First-principles data

compound, symmetry, method, remark, formation energy [eV per atom]
Y2Ga4ScAlN8, Amm2, WC, doubtful: it includes the strain energy of another functional's geometry, -0.91